We ran r²SCAN on the (111) surface of Ti6Al2C in Fm-3m (9.4 Å film) and found that its DOS within ~0.2 eV of EF is 0.775 states/eV per atom, its near-EF spin polarization is -21.99 % and its maximum local spin moment is 0.805 Bohr magnetons. We ran PBEsol on a (110)-cut slab of Ag1 Au3 Sc2 (slab thickness of about 12 Å) and found that its unit cell dimension a is 4.964 angstrom, its lattice parameter b is 8.703 angstrom, its average nearest-neighbor distance is 2.817 angstrom and its thickness d from the bottommost to the topmost atom is 9.996 angstrom.